DFT results

| Formula | Symmetry | Method | Remark | Result |
|---|---|---|---|---|
| Co$_4$Ir$_2$V$_3$Ta | Pmn2$_1$, No. 31 | GGA-PBEsol | doubtful: the cells may differ in a second way, such as a distortion that only some of them made, so their differences needn't come from the stated change | energy relative to the Amm2 order -23.21 meV/atom |
| NiCoCaGe$_2$ | I$\bar{4}$m2, No. 119 | PET-OMat-S (machine-learned potential) | - | shear modulus (Hill average) 38.07 GPa; Young's modulus (Hill average) 99.56 GPa; elastic constant C11 138.1 GPa; elastic constant C12 35.69 GPa; elastic constant C13 76.11 GPa; elastic constant C33 134.3 GPa |